Simulation summary

compound, space group, system, theory, result
cubic Cu4OSe, "P-43m, #215", -, DFT-PBEsol, Γ-point frequency of the computational cell's topmost phonon branch 604.4 cm⁻¹
tetragonal Sn2ZrGeO8, "I-4, #82", -, rigid-ion Morse (force field), Γ-point frequency of the computational cell's topmost phonon branch 876.9 cm⁻¹
cubic Pb3SnSeS3, "Pm-3m, #221", -, DFT-PBE, Γ-point frequency of the computational cell's topmost phonon branch 110.3 cm⁻¹
zinc blende HgTe, -, -, DFT (r2SCAN), Γ-point frequency of the computational cell's topmost phonon branch 127.5 cm⁻¹
YGaAl2O6, R32, -, DFT-PBEsol, Γ-point frequency of the computational cell's topmost phonon branch 768.2 cm⁻¹
MgGe3O4, -, freestanding sheet, MACE-MPA-0 (machine-learned potential), Γ-point frequency of the computational cell's topmost phonon branch 576.8 cm⁻¹
tetragonal ordered InAs0.5P0.5, "P-4m2, #115", -, DFT (LDA), Γ-point frequency of the computational cell's topmost phonon branch 312.3 cm⁻¹; ΔH_mix relative to InAs (F-43m) and InP (F-43m) 5.977 meV per atom
monoclinic PbGeSe2, "P21/m, #11", -, r2SCAN+rVV10, Γ-point frequency of the computational cell's topmost phonon branch 172.8 cm⁻¹
orthorhombic SiC3, "Fmm2, #42", -, PET-OMat-S (machine-learned potential), Γ-point frequency of the computational cell's topmost phonon branch 1050 cm⁻¹; enthalpy of mixing ΔH_mix with respect to pure I4/mmm silicon and I4/mmm carbon 305.1 meV per atom
monoclinic ZrSe2, "P21/c, #14", -, PET-MAD-S 1.6 (machine-learned potential), Γ-point frequency of the computational cell's topmost phonon branch 254.1 cm⁻¹
KRb3Na4Te4, P-43m, -, SevenNet-0+D3(BJ) (machine-learned potential), Γ-point frequency of the computational cell's topmost phonon branch 137.1 cm⁻¹
zircon-type ScAsO4, -, -, DFT-PBEsol, Γ-point frequency of the computational cell's topmost phonon branch 884.2 cm⁻¹
In4AsPSb2, Pm, -, DFT-PBE, Γ-point frequency of the computational cell's topmost phonon branch 281.7 cm⁻¹; ΔH_mix relative to In2AsSb (Pmn21) and In2PSb (Pmn21) 1.317 meV per atom
cubic ordered ZnTe0.25S0.75, "P-43m, #215", -, DFT-PBEsol, Γ-point frequency of the computational cell's topmost phonon branch 307.3 cm⁻¹; ΔH_mix relative to ZnTe (F-43m) and ZnS (F-43m) 51.96 meV per atom
cubic ordered Ba0.75Sr0.25S, "Pm-3m, #221", -, PET-MAD-S 1.6 (machine-learned potential), Γ-point frequency of the computational cell's topmost phonon branch 194.6 cm⁻¹; ΔH_mix relative to SrS (Fm-3m) and BaS (Fm-3m) 25.41 meV per atom
GaAlIn2Se4, -, freestanding sheet, DFT-PBE, Γ-point frequency of the computational cell's topmost phonon branch 363.3 cm⁻¹; ΔE_mix vs. isostructural 2D InGaSe2 and 2D InAlSe2 -6.725 meV per atom
monoclinic NbTaAlYO8, "P2, #3", -, MACE-MPA-0 (machine-learned potential), Γ-point frequency of the computational cell's topmost phonon branch 782.9 cm⁻¹
tetragonal Mo2BiAgO8, "I-4, #82", -, MACE-MPA-0 (machine-learned potential), Γ-point frequency of the computational cell's topmost phonon branch 831.2 cm⁻¹
Bi3SbO4Br4, -, sheet, DFT-PBEsol, Γ-point frequency of the computational cell's topmost phonon branch 519.3 cm⁻¹
Al3BN4, -, sheet, PET-OMat-S (machine-learned potential), Γ-point frequency of the computational cell's topmost phonon branch 1028 cm⁻¹
tetragonal Na2KCsSe2, "P-4m2, #115", -, r2SCAN+D3(BJ), Γ-point frequency of the computational cell's topmost phonon branch 167.9 cm⁻¹
otavite (CdCO3), "R-3c, #167", -, DFT-PBEsol, Γ-point frequency of the computational cell's topmost phonon branch 1390 cm⁻¹
Si7Ge, P-43m, -, DFT-PBEsol, Γ-point frequency of the computational cell's topmost phonon branch 497.9 cm⁻¹; enthalpy of mixing ΔH_mix with respect to pure Fd-3m germanium and Fd-3m silicon 4.089 meV per atom
HfTi2Zr3N4, Cm, -, PET-OMat-S (machine-learned potential), Γ-point frequency of the computational cell's topmost phonon branch 552.9 cm⁻¹; ΔH_mix relative to Hf3Zr3N4 (Cm) and Ti3Zr3N4 (Cm) 14.68 meV per atom